DFT results

compound & symmetry & system & theory & remark & density of states N(E) averaged over approximately E$_F$ ± 0.4 eV [states/eV per atom] \\
\hline
LiPd7 & Fm-3m & Ga substituting for Li, 1 in 4 & r2SCAN+rVV10 & doubtful & 1.084 \\
V3Bi2 & R-3m & - & SCAN & - & 0.824 \\